Calculated properties

formula  symmetry  system  theory  result
triclinic Mg3Cd5Zn2S6Se4  P1, #1  -  PET-OMat-S (machine-learned potential)  cell volume per atom 25.3 Å3/atom
CsRbClI  R3m  (11-20) surface, 10.2 Å film  PBEsol  calculated VBM–CBM gap 3.53 eV